r²SCAN+rVV10 with HSE06 band edges gives half-Heusler HoNiSb(110) covered by cubic SiGe(110) (remark: 4f levels left out) a VBM of SiGe relative to HoNiSb of 0.09 eV and a CBM of SiGe relative to HoNiSb of 0.69 eV.
r²SCAN+rVV10 with HSE06 band edges predicts that xenotime TbPO4(110) covered by tetragonal ThOTe(001) (remark: 4f levels left out) has a VBM of ThOTe relative to TbPO4 of 3.07 eV and a CBM of ThOTe relative to TbPO4 of -4.30 eV.
r²SCAN+rVV10 with HSE06 band edges predicts that P4/nmm SnO(001) on P-4m2 Ga2AsP(100) [zincblende (110)] has a VBM of SnO relative to Ga2AsP of 0.17 eV and a CBM of SnO relative to Ga2AsP of -1.35 eV.
r²SCAN+rVV10 with HSE06 band edges predicts that orthorhombic SiSe2(100) covered by wurtz-stannite Cu2ZnSiS4(110) has a VBM of Cu2ZnSiS4 relative to SiSe2 of 0.90 eV and a CBM of Cu2ZnSiS4 relative to SiSe2 of 0.94 eV.
r²SCAN+rVV10 with HSE06 band edges gives zinc-blende ZnTe(110) covered by tetragonal ZnF2(110) a VBM of ZnF2 relative to ZnTe of -4.72 eV and a CBM of ZnF2 relative to ZnTe of -0.60 eV.
r²SCAN+rVV10 with HSE06 band edges gives chalcopyrite MgGeP2(001) covered by tetragonal AlInAs2(001) [zincblende (100)] (remark: not checked against measurements) a VBM of AlInAs2 relative to MgGeP2 of 0.53 eV and a CBM of AlInAs2 relative to MgGeP2 of -0.16 eV.
r²SCAN+rVV10 with HSE06 band edges gives zircon-type HfSiO4(101) covered by MoSi2-type OsAl2(101) a VBM of OsAl2 relative to HfSiO4 of 4.46 eV and a CBM of OsAl2 relative to HfSiO4 of -1.79 eV.
r²SCAN+rVV10 with HSE06 band edges predicts that wurtz-stannite Cu2ZnSiS4(110) covered by rhombohedral Y6WO12(01-12) has a VBM of Y6WO12 relative to Cu2ZnSiS4 of -1.84 eV and a CBM of Y6WO12 relative to Cu2ZnSiS4 of -0.12 eV.
r²SCAN+rVV10 with HSE06 band edges gives tetragonal ZrO2(100) covered by tetragonal GeO2(100) a VBM of GeO2 relative to ZrO2 of -0.05 eV and a CBM of GeO2 relative to ZrO2 of -1.99 eV.
r²SCAN+rVV10 with HSE06 band edges gives F-43m SiC(110) on Pbcm TlF(100) a VBM of SiC relative to TlF of 0.87 eV and a CBM of SiC relative to TlF of -0.40 eV.
r²SCAN+rVV10 with dielectric-dependent hybrid r²SCAN band edges predicts that P-4m2 Ga2AsP(112) [zincblende (110)] on P-4m2 AlGaAs2(112) [zincblende (110)], fit 3 (remark: not checked against measurements) has a VBM of Ga2AsP relative to AlGaAs2 of 0.10 eV and a CBM of Ga2AsP relative to AlGaAs2 of 0.09 eV.
r²SCAN+rVV10 with HSE06 band edges predicts that β-ThCl4(100) covered by rhombohedral RbErO2(10-14) (remark: 4f levels left out) has a VBM of RbErO2 relative to ThCl4 of 3.72 eV and a CBM of RbErO2 relative to ThCl4 of 3.73 eV.
r²SCAN+rVV10 with HSE06 band edges gives rutile CoF2(100) covered by cubic CuCl(110) a VBM of CuCl relative to CoF2 of 1.95 eV and a CBM of CuCl relative to CoF2 of -0.66 eV.
r²SCAN+rVV10 with dielectric-dependent hybrid r²SCAN band edges gives tetragonal AlGaAs2(112) [zincblende (110)] covered by tetragonal CuInSe2(110), coincidence cell 2 (remark: not checked against measurements) a VBM of CuInSe2 relative to AlGaAs2 of 0.05 eV and a CBM of CuInSe2 relative to AlGaAs2 of -1.03 eV.
r²SCAN+rVV10 with HSE06 band edges gives trigonal BaMg2P2(0001) covered by PbFCl-type BaHBr(001) a VBM of BaHBr relative to BaMg2P2 of -2.06 eV and a CBM of BaHBr relative to BaMg2P2 of 0.26 eV.
r²SCAN+rVV10 with HSE06 band edges gives F-43m GaP(100) on I41/a SrMoO4(001) a VBM of GaP relative to SrMoO4 of 4.26 eV and a CBM of GaP relative to SrMoO4 of 1.29 eV.